Computed values

Crystal & Space group & Theory & Result \\
\hline
monoclinic Nb$_2$YO$_5$N & #14 & r²SCAN & modulus of rigidity (G) 84 GPa; elastic modulus (E) 216 GPa \\
hexagonal RuCr & #194 & r²SCAN & modulus of rigidity (G) 135 GPa; elastic modulus (E) 351 GPa \\
rhombohedral Ca$_3$GeN$_3$ & #148 & r²SCAN & modulus of rigidity (G) 56 GPa; elastic modulus (E) 137 GPa \\
trigonal BiGeTe$_3$ & #162 & r2SCAN+D4 & modulus of rigidity (G) 12 GPa; elastic modulus (E) 30 GPa \\
tetragonal In$_4$CdPtTb & #123 & r²SCAN & modulus of rigidity (G) 39.6 GPa; elastic modulus (E) 102 GPa \\
C14 Zn$_2$Ti & #194 & GGA-PBEsol & modulus of rigidity (G) 73.5 GPa; elastic modulus (E) 184 GPa \\
orthorhombic MgBaH$_4$ & #63 & r²SCAN & modulus of rigidity (G) 31 GPa; elastic modulus (E) 73 GPa \\
rhombohedral Th$_3$AsN$_3$ & #148 & r²SCAN & modulus of rigidity (G) 50 GPa; elastic modulus (E) 129 GPa \\
LaCoO3 & C2/c & r2SCAN+U & modulus of rigidity (G) 59 GPa \\
Cu7Mn11O24 & P1 & r2SCAN+U+rVV10 & modulus of rigidity (G) 58 GPa; elastic modulus (E) 156 GPa \\
ThNi2Al & Pmma & r²SCAN & modulus of rigidity (G) 39 GPa; elastic modulus (E) 104 GPa \\
hexagonal Sn$_6$Mn$_6$Sc & #191 & r²SCAN & modulus of rigidity (G) 50 GPa; elastic modulus (E) 119 GPa \\
rhombohedral PtBaF$_6$ & #148 & r²SCAN & modulus of rigidity (G) 27 GPa; elastic modulus (E) 66 GPa \\
wurtzite MgTe & P63mc & r²SCAN & modulus of rigidity (G) 13 GPa; elastic modulus (E) 35 GPa \\
NaNbO2 & P63/mmc & r²SCAN & modulus of rigidity (G) 112 GPa; elastic modulus (E) 273 GPa \\
orthorhombic Ta$_2$HfC$_3$ & #71 & r²SCAN & modulus of rigidity (G) 225 GPa; elastic modulus (E) 542 GPa \\